Computed values

PtZn2 (Pnma)
functional: r²SCAN
imaginary dielectric function ε2 (interband only) at 3 eV: 8.0
imaginary dielectric function ε2 (interband only) at 5 eV: 8.3

NiPtZn (Cm)
functional: r²SCAN
formation energy per atom: -0.36 eV atom⁻¹

Sm2DyErN4 (P2/m)
functional: r²SCAN
nearest-neighbour Er–N distance: 2.44 Å
nearest-neighbour Dy–N distance: 2.45 Å
nearest-neighbour Sm–N distance: 2.50 Å

CoRh3 (Pm-3m)
functional: r2SCAN+SOC
μ_orb of Co (spins ∥ a): 0.087 Bohr magnetons
μ_orb of Rh (spins ∥ a): 0.036 Bohr magnetons

Pd2PtTe4 (C2/m)
functional: r²SCAN
formation energy per atom: -0.31 eV atom⁻¹

ZrZnIn (Cmmm)
functional: r²SCAN
second-order elastic constant C44: 73.2 GPa
second-order elastic constant C55: 87.0 GPa
second-order elastic constant C66: 59.9 GPa

GeTe2O6 (C2/c)
functional: r²SCAN
Te 5p electron count per atom (filled states): 1.8
centroid of the occupied Te 5p PDOS (E_VBM = 0): -4.43 eV
O 2p electron count per atom (filled states): 5.0
centroid of the occupied O 2p PDOS (E_VBM = 0): -2.90 eV

Cs4Na3CeF12 (Im-3m)
functional: r²SCAN
Js: 0.031 T
spin polarization of the density of states at the Fermi level: -100 %